DFT results

| crystal | symmetry | system | theory | remark | result |
|---|---|---|---|---|---|
| Hf0.625Nb0.375O2 | P21/c | random alloy | r²SCAN | - | mixing enthalpy 22.5 meV per atom; regular solution parameter Ω 0.288 eV per shared site; D_calc 8.70 g cm⁻³; relative volume deviation from Vegard's law 0.7 % |
| GaAl2P3 | Cc, #9 | (Al_Ga + Ga_Al) defect complex, charge: 0 | r²SCAN | - | antisite pair formation energy (nearby sites) -0.01 eV |
| corundum-type V2O3 | - | (0001) surface plane, terminated by V over 3 O | r²SCAN | - | outward relaxation of surface V atoms relative to the slab center -0.52 Å |
| Ba2LaAg5S6 | C2/m, #12 | potassium dopant on a barium site | r2SCAN with HSE06 band edges | - | (0/−) thermodynamic transition level above the valence band edge 0.06 eV; (0/−) thermodynamic transition level below the conduction band edge 2.19 eV |
| NaYbS2 | R-3m, #166 | (0001) surface plane, terminated by half a plane of Na over S | r²SCAN | - | local magnetic moment of the topmost Yb atoms 0.75 Bohr magnetons |
| GaN | - | gallium vacancy migration, q = -3 | RPA+ on r2SCAN's orbitals | not checked against measurements | migration energy for a nearest-neighbour jump of 3.18 Å 2.26 eV |
| monoclinic ZrO2 | - | fluorine dopant on an oxygen site complexed with a carbon dopant on an oxygen site | HSE06 | C_O–F_O(+7) may not be converged | total spin moment for q = +7 0 Bohr magnetons |
| Cu2ZnSn0.625Ge0.375S4 | I-4 | random alloy | r²SCAN | - | average volume per atom 19.3 A^3/atom |